Compound	Space group	Functional	Lowest optical phonon at the zone centre (negative if imaginary) [cm⁻¹]
Mg2Cd2S3Se	Cm	PBEsol	39.22
ScPdGa	P-6m2	MACE-MPA-0 (machine-learned potential)	80.44
SrAuP	P-6m2	PET-OMat-S (machine-learned potential)	70.45
Nb6Mn7	R-3m	PBEsol	83.23
NbW4Mo2	Fmm2	PBEsol	51.93
MnFePtNi3	P4mm	PBEsol	86.12
MgTiNi	P4/nmm	PBEsol	106.8
Nb3Pd2	I4/mmm	PBEsol	83.81